DFT results

According to AK13, Ga4CdAs4Se (R3m) has a hole effective mass (harmonic mean over directions) of 0.190 m₀.